When C8H11BF4N6O2 [P-1] is calculated with DFT-HSE06, the calculated least direct gap is 4.09 eV and the calculated band gap with spin-orbit coupling is 4.07 eV.
We ran DFT-r2SCAN on Ba2PbAmO6 [P-1] and found that its calculated least direct gap is 0.54 eV and its calculated band gap with spin-orbit coupling is 0.31 eV.